Calculated properties

| Compound | Case | Method | Remark | Result |
|---|---|---|---|---|
| hydroxylated α-Al2O3(0001), with 15.3 bridging OH per nm² | C atom (in C5H5Mg; bonded to H, 2 C and Mg; one of 5 alike) of the adsorbed product of the step O-H* + MgCp2 → O-Mg(C5H5)* + CpH, coverage 0.73 per nm² | r2SCAN+rVV10 | the product may have lower forms | C-H bond distance 1.08 Å; bond distance R(C–C) 1.41 Å; C-Mg bond distance 2.45 Å; vertical distance above the highest heavy atom of the adsorbate-free surface 3.2 Å |
| (2×1)-reconstructed Si(100) surface with each dimer atom capped by one Cl | C atom (in C2H5; bonded to 3 H and C) of reacted GaEt3 (split into C4H10ClGa (with Cl from the slab, with no bond to the surface) and C2H5 (on Si)), coverage 0.85 per nm² | r2SCAN+rVV10 | other products may be lower | C-H bond distance 1.09 Å; bond distance R(C–C) 1.52 Å; vertical distance above the highest heavy atom of the adsorbate-free surface 0.2 Å |
| clean (111) surface of iridium | C atom (in CH; bonded to H, and to 3 Ir of the surface) of reacted CH2 (split into CH (on Ir) and H (on Ir)), coverage 0.98 per nm² | r2SCAN+rVV10 | other products may be lower | C-H bond distance 1.09 Å; length of the shortest bond from carbon to surface iridium 2.00 Å; distance from C to the farthest surface Ir atom bonded to it 2.03 Å; vertical distance above the highest heavy atom of the adsorbate-free surface 1.3 Å |
| hydroxyl-covered anatase TiO₂(001) with a terminal OH density of 4.7 × 10¹⁴ cm⁻² | C atom (bonded to H, O and 2 C) of intact adsorbed iPrOH, coverage 0.78 per nm² | r2SCAN+rVV10 | the real surface's full reconstruction is left out | C-H bond distance 1.09 Å; C-O bond distance 1.47 Å; bond distance R(C–C) 1.51 Å; vertical distance above the highest heavy atom of the adsorbate-free surface 1.3 Å |